Calculated properties

crystal & space group & functional & K_0 [GPa] \\
\hline
MgInCrS4 & No. 74 & r2SCAN & 78 \\
Y11FeF36 & No. 1 & r2SCAN & 123 \\
molybdenum tetraboride & No. 71 & r2SCAN+rVV10 & 290 \\
NbVP & No. 62 & r2SCAN+rVV10 & 231 \\